Simulation summary

Q: What does r²SCAN+rVV10 give for Pt5Sc4Sr (space group P4/mmm)?
A: The ΔH_f is -1.20 eV atom⁻¹.

Q: What does r²SCAN+rVV10 with HSE06 band edges give for Sb2Te(0001) on a Ge2Sb2Te5(0001) substrate (remark: this method failed a lab check: a barrier's change between two metals on one substrate)?
A: The barrier height Φ_Bn is -0.0880 eV and the barrier height Φ_Bp is 0.421 eV.

Task: estimate the r²SCAN+rVV10 with HSE06 band edges result for Ba3As14(011)/Sb2TeSe2(0001).
Answer: ΔE_v (Ba3As14 relative to Sb2TeSe2) -0.220 eV and ΔE_c (Ba3As14 relative to Sb2TeSe2) 1.03 eV

Q: What does r²SCAN+rVV10 give for CsAu(110) on top of AlInN2(100) [wurtzite (11-20)]?
A: The W_sep is 0.731 J/m^2, the shortest film–substrate distance is 2.46 angstrom and the interfacial dipole shift is -2.75 eV.

Q: What does a dielectric-dependent hybrid + SOC give for the β-(In0.25Ga0.75)2O3/β-(Al0.125Ga0.875)2O3 heterojunction, coherently strained to (010)-oriented β-In0.25Ga1.75O3 (remark: this method failed a lab check: barrier for holes)?
A: The ΔE_v (β-(In0.25Ga0.75)2O3 relative to β-(Al0.125Ga0.875)2O3) is -0.0315 eV.

Task: estimate the r²SCAN+rVV10 result for Li2ZrF6(10-10) on top of trigonal SiO2(01-11).
Answer: W_sep 0.437 J/m^2, shortest film–substrate distance 1.61 angstrom and interfacial dipole shift -0.243 eV

Task: estimate the r²SCAN+rVV10 result for P63/mmc Ru(10-10) on C2/m Nb2Se(001).
Answer: W_sep 2.83 J/m^2, shortest film–substrate distance 2.38 angstrom and interfacial contact potential 1.19 eV

Q: What does r²SCAN+rVV10 give for Pbcn Mo2C(101) on Pnma PdGe(011)?
A: The W_sep is 3.65 J/m^2, the shortest film–substrate distance is 2.16 angstrom and the interfacial contact potential is -0.643 eV.